Simulation summary

r2SCAN meta-GGA predicts that ordered Hf₀.₅Zr₀.₅O₂ (Pc) (biaxial ε_∥ = +1%, (001) plane) has a volume of 11.4 Å³/atom.